Calculated properties

crystal	space group	system	theory	remark	result
Ca2AuO2Br	R-3m	neutral hydrogen interstitial (H_i), vs. pure elements, 24 atoms/cell	PET-OMat-S (machine-learned potential)	-	ΔEf 1.12 eV
Ba4FeBi3O12 (barium iron bismuth oxide)	Im-3m	neutral oxygen vacancy defect (Vac_O) (next to 2 Bi), 40-atom simulation cell	PBEsol	doubtful	spin polarisation near the Fermi level -13.79 %; net spin magnetization integrated over the cell 7.426 μ_B